DFT results

compound  symmetry  theory  net magnetic moment μ [μB/atom]
ordered CaSn1.5Ge0.5P2  C2/m  DFT-r2SCAN  0.00
As1 Cu1 Ge1 Te1  P-3m1  r2SCAN+rVV10  0.00